Computed values

Crystal, Space group, Theory, Result
hexagonal Y₄AuC₂Bi, #187, r2SCAN, magnetization M 0.10 μ_B/atom
tetragonal CaCo₄Sn₆, #121, r2SCAN, "ωp 2.52 eV; √⟨v_F²⟩ 3.30 ×10⁵ m/s; λ × ρ0 28.3 ×10⁻¹⁶ Ω m²; minimum plasma frequency 1.98 eV; ωp,max 2.74 eV; ρλ product along the best axis 24.4 ×10⁻¹⁶ Ω m²"
(O2)Zn2F5, Cmmm, r2SCAN, reflectance at 450 nm 6 %; reflectance at 550 nm 3 %; reflectance at 633 nm 15 %; reflectance at 650 nm 20 %
monoclinic Mg₂RhIr, #8, r2SCAN, density of states at the Fermi level with spin-orbit coupling 0.28 per eV per atom; cohesive energy including spin-orbit coupling 4.16 eV atom⁻¹
tetragonal Y₂Ir₄AlGe₃, #115, r2SCAN, average QTAIM atomic volume of Y 14.9 Å^3; average QTAIM atomic volume of Ir 24.2 Å^3; average QTAIM atomic volume of Al 6.2 Å^3; average QTAIM atomic volume of Ge 14.6 Å^3
tetragonal IrCuAu, #129, r2SCAN, real part of the dielectric function at 633 nm -15; imaginary part of the dielectric function at 633 nm 28
PdCu5, C2/m, r2SCAN, formation energy from the elements -0.06 eV atom⁻¹
hexagonal YAu₂Al, #194, r2SCAN, reflectance at 450 nm 44 %; reflectance at 550 nm 45 %; reflectance at 633 nm 46 %; reflectance at 650 nm 46 %